Computed values

* hafnium nitride (HfN) (space group Fm-3m, cubic), Sn in solid solution, chemical-potential range limited by precipitation of the pure elements or by vacancies forming spontaneously, without other compounds as competing phases: r2SCAN (remark: this method missed its lab check) equilibrium activation energy for diffusion by the Hf vacancy mechanism, relative to its most stable site (Hf-rich limit) 4.50 eV, activation energy for N-vacancy-mediated diffusion at equilibrium under Hf-rich conditions, referenced to the most stable site 4.18 eV, activation energy for Hf-vacancy-mediated diffusion at equilibrium under N-rich conditions, referenced to the most stable site 3.61 eV, equilibrium activation energy for diffusion by the N vacancy mechanism, relative to its most stable site (N-rich limit) 6.84 eV